Within r2SCAN, substitutional F at the O site in low-density amorphous InGaZnO<sub>4</sub> (ρ = 5.53 g/cm³) (fluorine incorporated as fluoride, bridging zinc (1.91 Å) and indium (2.10 Å), defect charge +1) (remark: a learned potential made the glass) is found to have a highest harmonic wavenumber of the defect with the host atoms frozen of 467 cm-1 and an AIM charge q(F) of that atom of -0.77 e.